| Compound | Method | dTS(ad–Ag), shortest, lowest-barrier hop [Å] | zTS − z_top(clean) for the lowest-barrier hop [Å] | QTAIM (Bader) charge at the saddle point of the lowest-barrier hop [e] | Absolute value of the Hirshfeld-projected spin moment on the adatom, easiest-hop TS [Bohr magnetons] |
|---|---|---|---|---|---|
| one adsorbed Mg atom on an Ag(100) substrate | r²SCAN+rVV10 | 2.65 | 2.19 | 0.81 | 0.00 |